* Nb(100) [Im-3m] with a SiO2(001) [I-42d] overlayer: r2SCAN+rVV10 (remark: this method missed its lab check) out-of-plane static dielectric constant of the film 3.92
* P63/m Si3N4(10-10) on P63/mmc Ti(0001), which rearranged: r2SCAN+rVV10 (remark: this method missed its lab check) out-of-plane static dielectric constant of the film 7.80
* Ru(10-10) [P6_3/mmc] with an AlN(10-10) [P6_3mc] overlayer: r2SCAN+rVV10 (remark: this method missed its lab check) out-of-plane static dielectric constant of the film 7.88
* Fm-3m CaF2(111) on P63/mmc Co(0001): r2SCAN+rVV10 (remark: this method missed its lab check) out-of-plane static dielectric constant of the film 6.92
* Rh(111) [Fm-3m] with an AlF3(10-14) [R-3c] overlayer: r2SCAN+rVV10 (remark: this method missed its lab check) out-of-plane static dielectric constant of the film 5.00
* Ni(110) [Fm-3m] with a LaLuO3(001) [Pnma] overlayer: r2SCAN+rVV10 (remark: this method missed its lab check) out-of-plane static dielectric constant of the film 29.4
* Ag(110) [Fm-3m] with a HfZrO4(101) [P-1] overlayer: r2SCAN+rVV10 (remark: this method missed its lab check) out-of-plane static dielectric constant of the film 17.3
* Fm-3m BaF2(110) on monolayer HfS2: r2SCAN+rVV10 (remark: this method missed its lab check) out-of-plane static dielectric constant of the film 7.40